Calculated properties

ferroelectric orthorhombic HfO2, Mn_{Hf} / DD-RSH-CAM (remark: this charge state isn't settled) / shortest Mn–O separation, defect charge +3 1.85 Å / magnitude of the Mn displacement from its lattice site for defect charge +3 0.39 Å / shortest Mn–O separation, defect charge +1 1.87 Å / magnitude of the Mn displacement from its lattice site for defect charge +1 0.39 Å / shortest Mn–O separation, defect charge 0 1.85 Å / magnitude of the Mn displacement from its lattice site for defect charge 0 0.31 Å
β-Ga2O3 in C2/m, #12, Mn_{Ga}, 4i site, CN = 6 (O), mean d = 2.00 Å / r²SCAN / shortest Mn–O separation, defect charge +1 1.88 Å / magnitude of the Mn displacement from its lattice site for defect charge +1 0.04 Å / shortest Mn–O separation, defect charge 0 1.90 Å / magnitude of the Mn displacement from its lattice site for defect charge 0 0.01 Å / shortest Mn–O separation, defect charge -1 2.03 Å / magnitude of the Mn displacement from its lattice site for defect charge -1 0.04 Å
rutile SnO2, Mn_{Sn} / HSE06 / shortest Mn–O separation, defect charge +1 1.84 Å / magnitude of the Mn displacement from its lattice site for defect charge +1 0.15 Å / shortest Mn–O separation, defect charge 0 1.94 Å / magnitude of the Mn displacement from its lattice site for defect charge 0 0.00 Å / shortest Mn–O separation, defect charge -1 1.95 Å / magnitude of the Mn displacement from its lattice site for defect charge -1 0.00 Å
B-Ta2O5 in C2/c, Mn on Ta's site / r²SCAN / shortest Mn–O separation, defect charge +2 1.62 Å / magnitude of the Mn displacement from its lattice site for defect charge +2 0.07 Å / shortest Mn–O separation, defect charge +1 1.75 Å / magnitude of the Mn displacement from its lattice site for defect charge +1 0.22 Å / shortest Mn–O separation, defect charge 0 1.76 Å / magnitude of the Mn displacement from its lattice site for defect charge 0 0.16 Å
ZrO2 in P42/nmc, #137, Mn_{Zr} / DD-RSH-CAM / shortest Mn–O separation, defect charge +2 1.70 Å / magnitude of the Mn displacement from its lattice site for defect charge +2 0.53 Å / shortest Mn–O separation, defect charge 0 1.86 Å / magnitude of the Mn displacement from its lattice site for defect charge 0 0.40 Å / shortest Mn–O separation, defect charge -1 1.90 Å / magnitude of the Mn displacement from its lattice site for defect charge -1 0.31 Å
ZnInGaO4 in R3m, #160, Mn_{i} / r²SCAN (remark: the guest may have taken a host atom's site; this charge state isn't settled) / shortest Mn–O separation, defect charge +5 1.70 Å
rock-salt MgO, Mn_{i} / r²SCAN / shortest Mn–O separation, defect charge +3 1.86 Å / shortest Mn–O separation, defect charge +1 1.84 Å / shortest Mn–O separation, defect charge 0 1.84 Å
zincite (ZnO), Mn_{i} / HSE06 (remark: this charge state isn't settled) / shortest Mn–O separation, defect charge +3 1.91 Å / shortest Mn–O separation, defect charge +2 1.95 Å